[HSE06] α-aluminum oxide [No. 167], Ni_i, charge -1, spin 1/2, about C1 symmetry, nucleus: Al with 6 O at 1.91 to 2.01 Å and 1 Ni at 2.22 Å, 2.22 Å from the atom with the most spin (remark: this charge is never the stable one): quadrupole coupling eQVzz/h of ²⁷Al = -6.58 MHz, field-gradient asymmetry η = 0.22, net spin on the atom (in its Voronoi cell) = 0.050 electrons, net s spin on the atom (in its PAW sphere) = 0.017 electrons, net p spin on the atom (in its PAW sphere) = 0.013 electrons, net d spin on the atom (in its PAW sphere) = 0.006 electrons
[HSE06] aluminum nitride, Ge_Al-Ti_Al complex, charge +1, spin 1/2, about Cs symmetry, nucleus: Al with 4 N at 1.88 to 1.91 Å, 3.02 Å from the atom with the most spin: quadrupole coupling eQVzz/h of ²⁷Al = -2.23 MHz, field-gradient asymmetry η = 0.62, net spin on the atom (in its Voronoi cell) = 0.005 electrons, net s spin on the atom (in its PAW sphere) = 0.002 electrons, net p spin on the atom (in its PAW sphere) = 0.001 electrons, net d spin on the atom (in its PAW sphere) = 0.001 electrons